With r²SCAN+rVV10, we obtain for the neutral Co vacancy (VCo) in Na₂AuCoO₄ in Amm2 (32 atoms/cell) (remark: not the ground state) a calculated largest eigenvalue gap in the neighborhood of the Fermi level of 0.236 eV and a calculated E_gap (HOMO-LUMO) of 0.000 eV. Calculations on N on the O site (NO) in Cs₂UO₂Cl₄ in C2/m (25% N-doped) with HSE06 (remark: doubtful) yield a calculated largest eigenvalue gap in the neighborhood of the Fermi level of 2.003 eV. Calculations on I on the Se site (ISe) in Mg₂CuGaSe₄ in I4̄2m (1 of 20 replaced) with HSE06 yield a calculated largest eigenvalue gap in the neighborhood of the Fermi level of 1.483 eV, a calculated E_gap (HOMO-LUMO) of 0.278 eV, a M_tot per cell of 1 μB and a largest local magnetic moment (spin contribution) of 0.258 μB. With HSE06, we obtain for Bi on the Sn site (BiSn) (next to 2 S and 4 Se) in Pb₃Sn₂S₄Se in I4mm (1 of 10 replaced) (remark: doubtful: the k-points may have missed a band edge, or a crossing of bands) a calculated largest eigenvalue gap in the neighborhood of the Fermi level of 0.344 eV. With LDA, we obtain for Na₂TaBiO₆ in R3 a calculated largest eigenvalue gap in the neighborhood of the Fermi level of 1.410 eV and a calculated E_gap (HOMO-LUMO) of 1.410 eV. With LAK, we obtain for a neutral native K interstitial (Kᵢ) in KLaGeSe₄ in P2₁ (28 atoms/cell) a calculated largest eigenvalue gap in the neighborhood of the Fermi level of 2.148 eV and a calculated E_gap (HOMO-LUMO) of 0.000 eV. Calculations on Ag on the vanadium site (Ag_V) in YVO₄ in C2/c (1 of 4 replaced) with HSE06 (remark: doubtful) yield a calculated largest eigenvalue gap in the neighborhood of the Fermi level of 1.590 eV. Experimentally, undoped YVO4 (I41/amd) has a band gap of 3.8 eV. With DD-PBE0, we obtain for a neutral W-on-Mo antisite defect (WMo) (site 1 of 2) in ordered W₀.₅Mo₀.₅STe in Pm (24 atoms/cell) a calculated largest eigenvalue gap in the neighborhood of the Fermi level of 0.970 eV and a calculated E_gap (HOMO-LUMO) of 0.970 eV.